DFT results

| Compound | Symmetry | Method | Shear modulus μ [GPa] | Tensile modulus [GPa] |
|---|---|---|---|---|
| HfVGe | P4/nmm | PBEsol | 79 | 205 |